First-principles data

Nd2O2(SO4) (C2/c); r²SCAN+rVV10; crystal density 5.97 g cm⁻³; decomposition energy ΔE_d (compound minus competing phases) -128 meV per atom [experiment: density 6.1 g/cm³ (directly measured, not X-ray density)]
LiMgGaH6 (P2/c); r²SCAN; crystal density 1.95 g cm⁻³; cohesive energy per atom 2.38 eV atom⁻¹